{"formula": "monoclinic indium gallium zinc oxide (InGaZnO4)", "sg": "P2/m", "case": "Tc-for-Ga substitution, Ga and Zn ordered in rows, charge 0, spin 2, about Cs symmetry, nucleus: Zn with 4 O at 1.97 to 2.03 Å, 3.14 Å from the atom with the most spin, mean of 2 alike", "xc": "DD-PBE0 on HSE06 geometries", "⁶⁷Zn quadrupolar coupling constant CQ [MHz]": 9.79, "atomic spin population (Voronoi partitioning) [electrons]": 0.004}
{"formula": "H-passivated Si(110)", "case": "reaction H* + H* → H2(g) (recombinative desorption) at two top atoms that face each other across a trough (Si-H and Si-H), 1.25 nm² supercell", "xc": "HSE06-D3(BJ)//r2SCAN+rVV10", "remark": "r2SCAN+rVV10 missed its lab check on barriers", "barrier height [eV]": 2.35, "reverse barrier from the adsorbed products [eV]": 0.08}
{"formula": "AbA-BcB-AbA-BcB-CaC-BcB-stacked 6L WS2", "case": "stacking order: bottom → top, anions: uppercase", "xc": "rev-vdW-DF2 with spin-orbit coupling", "remark": "not checked against measurements", "fraction of the VBM probability density in layer 6 from the bottom [%]": 8, "energy of the conduction band bottom at 0.53 of the Γ-to-K line with the top-side vacuum level set to zero [eV]": -4.422, "fraction of the CBM state localized on layer 1 from the bottom [%]": 11, "fraction of the CBM state localized on layer 2 from the bottom [%]": 21, "fraction of the CBM state localized on layer 3 from the bottom [%]": 39, "fraction of the CBM state localized on layer 4 from the bottom [%]": 21}
{"formula": "ZrSi2", "sg": "Cmcm", "case": "C49, cell axes c < a < b, shear loading in the (010)[001] system with the other stress components held at zero", "xc": "GGA-PBEsol", "shear force per unit deformed area at 1.4% shear strain [GPa]": 1.62, "shear force per unit deformed area at 3.5% shear strain [GPa]": 4.02, "shear force per unit deformed area at 7% shear strain [GPa]": 7.91, "shear force per unit deformed area at 10.5% shear strain [GPa]": 11.5, "shear force per unit deformed area at 14% shear strain [GPa]": 14.2, "shear force per unit deformed area at 17.5% shear strain [GPa]": 15.4}
{"formula": "H3PO4-assisted hydrolysis of the Si–O bond at SiF2-O in ring SiF2O(SiH2O), a cluster model of strained SiO2, in aqueous solution", "case": "3 extra explicit H2O, [etchant] = 1 M, associative pathway", "xc": "LC-ωPBE-D3(BJ)/SMD//B3LYP-D4", "remark": "this method missed its lab check; in ωB97M-V/SMD it lies below a neighboring minimum, so is no barrier from that side", "ΔG(TS2, Si–O cleavage + 2 H transfers) vs. separated reactants at 25 °C [kJ/mol]": -36.0}
{"formula": "amorphous Ga-Zn mixed oxide with a molar Ga-to-Zn ratio of 1:2", "case": "O atom (bonded to 3 Ga; 2.84 Å from the defect) at an O vacancy (charge 0; the missing O was bonded to 2 Ga and 1 Zn; nearest metals Zn at 1.5 Å, Ga at 1.9 Å, Ga at 2.4 Å, Ga at 2.9 Å and Zn at 3.2 Å)", "xc": "HSE06 on r2SCAN geometries", "remark": "such values missed their lab check; a learned potential made the glass; includes a lasting rearrangement of the glass", "C_Q(¹⁷O) [MHz]": 6.38}
{"formula": "ferroelectric LiNbO3", "sg": "R3c", "case": "interstitial Au, with the pure elements as reservoirs", "xc": "rev-vdW-DF2 with HSE06 band edges", "remark": "a lower state may be missing; the guest may have taken a host atom's site; not checked against measurements", "energy of defect formation with the Fermi level at the gap centre [eV]": 3.31, "defect charge state q (EF at midgap) [e]": 1}
{"formula": "uncovered (110) face of tantalum", "case": "surface Ta atom (bonded to 10 Ta, and to Cl of the adsorbate; 0.1 Å above the adsorbate-free surface's top heavy atom; one of 5 alike) beside reacted TaCl5 (split into Cl3Ta (on Ta) and 2 × Cl (on Ta)), areal coverage of 0.81 per square nanometer", "xc": "r2SCAN on r2SCAN+rVV10 geometries", "remark": "other products may be lower", "ground-state Bader charge of Ta [e]": 0.09, "atoms-in-molecules (AIM) charge on Ta with the core vacancy present and its charge counted [e]": -0.59, "spread of the Ta 4f7/2 initial-state shifts across like atoms (highest minus lowest) [eV]": 0.13}
{"formula": "SnS-type Janus monolayer SiGeTe2 having Si–Te atoms on the top face and Ge–Te atoms on the bottom face", "case": "paraelectric phase, on the ferroelectric lattice", "xc": "GGA-PBEsol", "remark": "not checked against measurements; the gap closes, so it's sensitive to the k-mesh", "total energy with respect to the polar structure [meV per 4-atom cell]": 29.91}
{"formula": "stibnite (Sb2S3)", "case": "silver interstitial (Ag_i)", "xc": "r2SCAN+rVV10", "net atomic charge of Ag from Bader analysis, defect charge state +3 [e]": 0.44, "net atomic charge of Ag from Bader analysis, defect charge state +1 [e]": 0.38, "net atomic charge of Ag from Bader analysis, defect charge state -1 [e]": 0.17}
{"formula": "B1 MgO", "case": "hydrogen–sodium defect pair (H_i–Na_Mg), charge -1, spin 1/2, about C3v symmetry, nucleus: Mg with 1 H at 1.86 Å and 6 O at 2.09 to 2.19 Å, 1.86 Å from the atom with the most spin, mean of 3 alike", "xc": "PBEsol on HSE06 geometries", "remark": "this charge is never the stable one; the sign means little, as η is near 1", "²⁵Mg nuclear quadrupole coupling constant [MHz]": -1.83}
{"formula": "[Hf(OH)6]2- + C6H5NO2 = [Hf(C6H4NO2)(OH)5]2- + H2O (aqueous)", "case": "ligand, in any protonation state: picolinate", "xc": "ωB97M-V/SMD//B3LYP-D4 with 12 explicit outer waters", "remark": "not checked against measurements, and ωB97M-V/SMD's mean absolute error on binding constants is 2.5 log units; a structure keeps a stray imaginary mode", "log10(Keq) at T = 25 °C": 5.6, "ΔG° of reaction at 25 °C [kJ/mol]": -32.2}